First-principles data

wurtzite gallium nitride (space group P6₃mc), O-F pair (O_N–Fᵢ), charge +1, spin 1/2, about C1 symmetry, nucleus: Ga with 4 N at 1.94 to 1.95 Å, 1.95 Å from the atom with the most spin by HSE06 (remark: this charge is never the stable one; the isotropic part lacks core polarization) → ⁶⁹Ga isotropic hyperfine coupling -76.7 MHz, axial hyperfine coupling constant b of ⁶⁹Ga (with A∥ = a + 2b) -1.89 MHz
beta-gallium oxide, F-N pair (FO–NO), charge +1, spin 1/2, on the O site with 3 Ga at a mean 1.91 Å and the O site with 3 Ga at a mean 1.87 Å, about C1 symmetry, nucleus: Ga with 4 O at 1.83 to 1.89 Å, 3.41 Å from the atom with the most spin by r2SCAN on HSE06 geometries (remark: the isotropic part lacks core polarization; in a test radical the isotropic part was over 25% off the all-electron value) → ⁶⁹Ga isotropic hyperfine coupling -8.16 MHz, axial hyperfine coupling constant b of ⁶⁹Ga (with A∥ = a + 2b) 0.43 MHz